Computed values

[PBEsol] RbLiTa2O6 in Pmm2, -1% uniaxial strain along [100]: electron effective mass = 0.45 m_e
[optB88-vdW] Sc4AlN5 in C2/m (remark: doubtful: the gap is so narrow that the bands may be inverted): electron effective mass = 0.27 m_e
[PBEsol] ferroelectric orthorhombic HfO2, +1.6% axial strain in the [010] direction: electron effective mass = 1.78 m_e
[PBE+D3(BJ)] ordered W0.75Mo0.25S2 in Pmm2, biaxially strained by -0.8% in the (010) plane (remark: doubtful): electron effective mass = 0.58 m_e
[rSCAN] Na2Be3S4 in P-6m2, +2.4% biaxial strain in the (0001) plane, other dimensions held: electron effective mass = 0.57 m_e
[WC] HfSiO4 in P-42_1m, at a pressure of 2.5 GPa: electron effective mass = 1.49 m_e
[RPBE] In2Al3P2As3 in R3m, biaxially strained by -1.5% in the (11-20) plane: electron effective mass = 0.10 m_e
[PBE] Zn3S2Te in P3m1 (remark: doubtful: the gap is so narrow that the bands may be inverted): electron effective mass = 0.11 m_e
[PBEsol] Ca4PSbO in I4mm: electron effective mass = 0.24 m_e
[LDA] BaSrZr2O6 in Amm2, ε = +1.5% along [010], all other strain components zero: electron effective mass = 0.51 m_e
[rSCAN] Sc2InGaO6 in P-3m1: electron effective mass = 0.32 m_e
[PBE+D3(BJ)] AuInCl4 in C2/m: electron effective mass = 0.47 m_e
[r2SCAN] HfSn2SiO8 in Pmmm, biaxially strained by +2% in the (001) plane: electron effective mass = 0.29 m_e
[LDA] Cs6S2ICl in P-6m2: electron effective mass = 0.36 m_e
[PBE] GaAl2SbAs2 in I-4m2: electron effective mass = 0.06 m_e
[SCAN] WSe3 in P-421m: electron effective mass = 1.68 m_e
[LDA+U] delafossite AgTaN2: electron effective mass = 0.33 m_e
[PBEsol+D3(BJ)] monoclinic Cu2GeS3 in Cc (remark: doubtful: the gap is so narrow that the bands may be inverted): electron effective mass = 0.08 m_e
[mBJ] InGaAl2O6 in Cm, biaxially strained by +4.5% in the (010) plane: electron effective mass = 0.39 m_e
[vdW-DF-cx] ordered CdS0.8Te0.2 in I-4m2: electron effective mass = 0.10 m_e
[LDA] Al6PAs3Sb2 in P3m1: electron effective mass = 0.13 m_e
[PBEsol] θ-Al2O3 in C2/m, -1.5% biaxial strain in the (001) plane: electron effective mass = 0.39 m_e
[r2SCAN] ordered Hf0.25Zr0.75O2 in P-42m: electron effective mass = 0.87 m_e
[PW91] ordered W0.5Mo0.5Te2, nanosheet, +0.8% equibiaxial in-plane strain: electron effective mass = 0.40 m_e
[GLLB-SC] Li2SrGeS4 in I-42m: electron effective mass = 0.47 m_e
[PBEsol] CdTiP2 in R3m: electron effective mass = 1.16 m_e
[PBE] ScZnInO4 in R3m: electron effective mass = 0.26 m_e
[PBE] NaScZr2O6 in I-42m (remark: doubtful): electron effective mass = 2.35 m_e
[PBE] Sc2PbSnO6 in R-3: electron effective mass = 0.96 m_e
[PBEsol] Be3Zn3S4Se2 in Cm: electron effective mass = 0.21 m_e
[PBEsol] ScAlO3 in P6_3/mmc: electron effective mass = 1.33 m_e
[PBE] Na4Au2SbAs in Amm2 (remark: doubtful): electron effective mass = 0.13 m_e